Task: estimate the r2SCAN result for PaZn3 in P63/mmc.
Answer: Drude plasma frequency calculated with r2SCAN 3.37 eV, r2SCAN resistivity of a square wire of width 8 nm at 300 K 66.8 micro-ohm cm, phonon-limited resistivity at 77 K from the Ziman formula (r2SCAN) 11.69 micro-ohm cm, r2SCAN phonon-limited TCR at 300 K 0.34 % per K, τ_Drude (300 K, r2SCAN) 7.9 fs and resistivity anisotropy ρ_max/ρ_min 1.14